Computed values

Crystal  Symmetry  Functional  Principal EFG component V_zz at the Mo site [×10²¹ V/m²]  η_Q(Mo)  Mo quadrupolar coupling magnitude [MHz]  Highest zero-field quadrupole resonance frequency of the Mo nuclei [MHz]  Principal EFG component V_zz at the S site [×10²¹ V/m²]  η_Q(S)
monoclinic MoAs2S  C2/m, No. 12  DFT-r2SCAN  2.81  0.95  1.49  0.398  -4.37  0.11